Calculated properties

When Hf3MoN (space group Pm-3m) is calculated with DFT (PBEsol), the lowest optical phonon at the zone centre (negative if imaginary) is 111.3 cm⁻¹.

When MgSnS2 (space group P3m1) is calculated with DFT (PBEsol), the lowest optical phonon at the zone centre (negative if imaginary) is 65.26 cm⁻¹, the mean electronic relative permittivity is 7.694 and the long-wavelength refractive index (mean over directions) is 2.774.

When ordered Mg0.2Cd0.8Se (space group R3m, no. 160) (under biaxial strain of -2.4% in the (0001) plane) is calculated with PET-OMAD-S (machine-learned potential), the lowest optical phonon at the zone centre (negative if imaginary) is 20.87 cm⁻¹.

We ran SevenNet-0 (machine-learned potential) on ordered GaAs0.25Sb0.75 (space group I-42m, no. 121) and found that its lowest optical phonon at the zone centre (negative if imaginary) is 64.66 cm⁻¹.

When CsClF6 (space group R-3m, no. 166) (uniaxial strain ∥ [11-20]: +1%) is calculated with DFT (r2SCAN), the lowest optical phonon at the zone centre (negative if imaginary) is 41.53 cm⁻¹, the mean electronic relative permittivity is 2.315 and the long-wavelength refractive index (mean over directions) is 1.522.

When CaB2HfO6 (space group R-3c) (-3.6% biaxial strain in the (0001) plane) is calculated with DFT (PBEsol), the lowest optical phonon at the zone centre (negative if imaginary) is 38.58 cm⁻¹, the mean electronic relative permittivity is 3.430, the long-wavelength refractive index (mean over directions) is 1.852 and the birefringence (extraordinary less ordinary index) is -0.090.

When CaSiF6 (space group Fm-3m, no. 225) is calculated with PET-MAD-S 1.6 (machine-learned potential), the lowest optical phonon at the zone centre (negative if imaginary) is -43.02 cm⁻¹.

We ran hybrid DFT (HSE06) on ordered Mg0.75Hg0.25Te (space group P-43m, no. 215) and found that its lowest optical phonon at the zone centre (negative if imaginary) is 35.62 cm⁻¹.